DFT results

SnCaSeS in I4̄m2; hybrid DFT (HSE06); V/N 25.4 Å³/atom
LuHOSe in P2₁/m; hybrid DFT (HSE06); V/N 16.1 Å³/atom